DFT results

We ran r²SCAN+rVV10 on BaCoGe [P4/nmm, No. 129] and found that its (ρλ)_max (worst transport axis) is 88.5 ×10⁻¹⁶ Ω m².
When PuNi2GeH [Cmcm] is calculated with DFT (r2SCAN), the (ρλ)_max (worst transport axis) is 35.3 ×10⁻¹⁶ Ω m².
When BaLa2O2 [I4/mmm, No. 139] is calculated with r²SCAN+rVV10, the (ρλ)_max (worst transport axis) is 349 ×10⁻¹⁶ Ω m².
We ran DFT (r2SCAN) on FePd5Pt2 [Pbam, No. 55] and found that its (ρλ)_max (worst transport axis) is 13.2 ×10⁻¹⁶ Ω m² and its spin polarisation of the current is 48 %.
We ran DFT (r2SCAN) on MgAu6Ge [P4/mmm, No. 123] and found that its (ρλ)_max (worst transport axis) is 13.1 ×10⁻¹⁶ Ω m².
We ran r²SCAN+rVV10 on CaBi [P63/mmc] and found that its (ρλ)_max (worst transport axis) is 94.6 ×10⁻¹⁶ Ω m².
We ran DFT (r2SCAN) on LaMn2GeP [I4mm, No. 107] and found that its (ρλ)_max (worst transport axis) is 42.6 ×10⁻¹⁶ Ω m².
We ran DFT (r2SCAN) on NiAs [P-6m2] and found that its (ρλ)_max (worst transport axis) is 10.1 ×10⁻¹⁶ Ω m².
When ZrTi4N2 [R-3m, No. 166] is calculated with DFT (r2SCAN), the (ρλ)_max (worst transport axis) is 52.4 ×10⁻¹⁶ Ω m².
We ran DFT (r2SCAN) on Ti2IrPt [P4/mmm, No. 123] and found that its (ρλ)_max (worst transport axis) is 10.3 ×10⁻¹⁶ Ω m².
We ran DFT (r2SCAN) on TbPtSn [Pnma] and found that its (ρλ)_max (worst transport axis) is 27.8 ×10⁻¹⁶ Ω m².
When PdAu2Bi2 [C2/m, No. 12] is calculated with DFT (r2SCAN), the (ρλ)_max (worst transport axis) is 19.1 ×10⁻¹⁶ Ω m².